Q: What does a mean-field microkinetic model on r2SCAN+rVV10//rev-vdW-DF2 (worse than guessing on published processes) give for thermal atomic layer deposition of iridium from [Ir(C2H4)2(acac)] and CH3OH on the Ir(111) surface (doses: 10 Pa for 2 s then 100 Pa for 10 s, with 5 s purges, acac: acetylacetonate) (remark: this model missed its lab check; the model has no sink for the precursor's carbon, so any that stays limits growth; no growth of Ir, with solid C favoured; that may be false, as this functional puts deposition too far uphill)?
A: The net Ir gain per ALD cycle at a substrate temperature of 200 °C is 0.00 atoms/nm² and the net Ir gain per ALD cycle at a substrate temperature of 300 °C is 0.063 atoms/nm².